1. Ag2ZnSiS4 [I-4], (101) facet: r2SCAN+rVV10 surface energy 0.58 J/m^2
2. Y3Ga3Al2SnO14 [P321]: r2SCAN heat of formation -2.89 eV per atom